Calculated properties

crystal & case & theory & remark & energy per atom relative to the bulk metal [eV] & Eb/n relative to isolated gas-phase atoms (positive = bound) [eV] & E_4 + E_2 − EN (adsorbed clusters, N the total number of atoms) [eV] & E_3 + E_3 − EN (adsorbed clusters, N the total number of atoms) [eV] \\
\hline
a 6-atom Cu cluster on Si(111), with one CH3 on each top Si atom & lowest form found, unreacted with the surface & r2SCAN+rVV10 & this method missed its lab check & 1.88 & 2.25 & 2.70 & 3.58 \\